compound  space group  system  method  result
PtPS  No. 198  -  r2SCAN  density of electronic states at ε_F 0.31 per eV per atom
Ca2MgAu3Ga4  P-4m2  -  r2SCAN  Fermi-level density of states g(E_F) in the presence of SOC 0.45 per eV per atom
InIr2B2  No. 70  -  r2SCAN  atomic volume 13.8 A^3/atom
TiAl2Br8  No. 15  -  r²SCAN+U+rVV10  d_NN(Al–Br) 2.26 Å; d_NN(Ti–Br) 2.72 Å
RbPdF3  Pm-3m  -  r²SCAN shifted to the HSE06 gap  energy at which direct absorption first reaches 10 per micrometre 4.04 eV; direct absorption coefficient at 589 nm 0.00 per μm; η_max of an ideal 0.5 μm thick solar cell (direct transitions only) 0.0 %
Sn2AlLa  No. 123  119Sn Mössbauer spectrum  r2SCAN  Sn IS vs. CaSnO3 or SnO2 2.36 mm/s; QS(Sn) -1.46 mm/s; V_zz at the Sn nucleus 16.7 ×10²¹ V/m²; EFG asymmetry parameter η at the Sn site 0.57
PdCs2SeS  No. 44  -  HSE06  calculated smallest valence-to-conduction band separation at the same k-point 2.51 eV; calculated E_g^SOC 2.01 eV
InLi2RbBr6  No. 148  -  r²SCAN+rVV10  number of electrons in occupied 4p states per Rb atom 6.0; occupied Rb 4p band centre relative to the VBM -9.19 eV; number of electrons in occupied 5s states per In atom 0.9; occupied In 5s band centre relative to the VBM -5.28 eV; number of electrons in occupied 5p states per In atom 1.5; number of electrons in occupied 4p states per Br atom 5.5
BaSrV4N8  P-31m  -  r2SCAN  d_NN(V–N) 1.78 Å; d_NN(Sr–N) 2.65 Å; d_NN(Ba–N) 3.03 Å
In2Ca3Ge4  No. 12  -  r2SCAN  resistivity × MFP, worst axis 380 ×10⁻¹⁶ Ω m²
Pt2SrSi  No. 180  -  r2SCAN  ω_p 2.74 eV; root-mean-square Fermi velocity 3.83 ×10⁵ m/s; resistivity–mean free path product (ρλ) 27.2 ×10⁻¹⁶ Ω m²; lowest Drude plasma frequency 2.73 eV; Drude plasma energy (maximum over directions) 2.76 eV; product of bulk resistivity and mean free path (ρ_0λ) along the optimal axis 25.2 ×10⁻¹⁶ Ω m²
AgAu4  Immm  -  r2SCAN  Au–Au nearest-neighbor distance 2.88 Å; Ag–Ag nearest-neighbor distance 2.90 Å
PuB2C  No. 166  -  r2SCAN  imaginary part of the interband dielectric function at 3 eV 11; imaginary part of the interband dielectric function at 5 eV 7.5
CaRa2Te3  No. 164  -  r²SCAN+rVV10  atomic volume 41.5 A^3/atom
Sn5Ni5TaTi4  No. 160  -  r2SCAN  imaginary part of the interband dielectric function at 0.5 eV 2.2; imaginary part of the interband dielectric function at 0.75 eV 2.0; imaginary part of the interband dielectric function at 1 eV 0.95; imaginary part of the interband dielectric function at 1.25 eV 3.3; imaginary part of the interband dielectric function at 1.5 eV 15; imaginary part of the interband dielectric function at 2 eV 27
CoZrHf2  No. 123  -  r2SCAN  reflectivity at 450 nm 50 %; reflectivity at 550 nm 54 %; reflectivity at 633 nm 56 %; reflectivity at 650 nm 56 %
InCu2Sc8  No. 12  -  r2SCAN  resistivity × MFP, worst axis 52.9 ×10⁻¹⁶ Ω m²; spin polarization P of the electric current 7 %
OsLi3Cl8  No. 21  -  r2SCAN  E_form -1.30 eV atom⁻¹
CaAu8In3  R3m  -  r2SCAN  E_form -0.25 eV atom⁻¹
ordered Zr0.5Ti0.5Sb0.5As0.5  No. 186  -  r2SCAN  number of electrons in occupied 4d states per Zr atom 3.2; DOS-weighted average of E − E_F over occupied Zr 4d states -2.67 eV; number of electrons in occupied 3d states per Ti atom 3.0; DOS-weighted average of E − E_F over occupied Ti 3d states -2.17 eV; number of electrons in occupied 5s states per Sb atom 1.6; DOS-weighted average of E − E_F over occupied Sb 5s states -9.77 eV
Hf2Ti3As2  C2/m  -  r2SCAN  Fermi-level density of states g(E_F) in the presence of SOC 0.65 per eV per atom
PuP2O6F2  C2/m  -  HSE06  calculated energy gap 3.00 eV
MgNaPO4  No. 62  -  r2SCAN  average electron effective mass 0.49 mₑ
Ag4BaSe3  No. 63  -  r2SCAN  E_form -0.70 eV atom⁻¹
CeVSbO6  P-31c  -  r²SCAN+U  site-projected magnetic moment of Ce 0.28 μB; site-projected magnetic moment of V 1.39 μB
InNi2Sc  No. 225  -  r2SCAN  CIELAB lightness L* 76; CIE a* 0.00; b* (CIELAB color) 13; CIE 1976 a,b chroma 13
Ga7Mg2  No. 162  -  r2SCAN  reflectivity at 450 nm 82 %; reflectivity at 550 nm 77 %; reflectivity at 633 nm 80 %; reflectivity at 650 nm 80 %
Y2Bi2O7  Fd-3m  -  r2SCAN  Y 4d contribution to N(E_F) in states per eV per Y atom 0.10; Bi 6s contribution to N(E_F) in states per eV per Bi atom 0.82; Bi 6p contribution to N(E_F) in states per eV per Bi atom 0.037; O 2p contribution to N(E_F) in states per eV per O atom 0.56
Ti4Y2Si3N3  No. 15  -  r2SCAN  ω_p 3.11 eV; root-mean-square Fermi velocity 3.44 ×10⁵ m/s; resistivity–mean free path product (ρλ) 19.5 ×10⁻¹⁶ Ω m²; lowest Drude plasma frequency 1.98 eV; Drude plasma energy (maximum over directions) 3.64 eV; product of bulk resistivity and mean free path (ρ_0λ) along the optimal axis 15.0 ×10⁻¹⁶ Ω m²
Al6Au12La  No. 166  -  r2SCAN  energy width ΔE of the hyperbolic window 0.00 eV; average imaginary part of the interband relative permittivity (800–2500 nm) 72
Au6Cu5Pt  No. 71  -  r2SCAN  ⟨V_Bader⟩(Pt) 17.4 Å^3; ⟨V_Bader⟩(Cu) 10.9 Å^3; ⟨V_Bader⟩(Au) 17.7 Å^3
BiGaBa2P  No. 11  -  r²SCAN+rVV10  ⟨V_Bader⟩(Ba) 30.7 Å^3; ⟨V_Bader⟩(Ga) 24.7 Å^3; ⟨V_Bader⟩(Bi) 51.1 Å^3; ⟨V_Bader⟩(P) 35.9 Å^3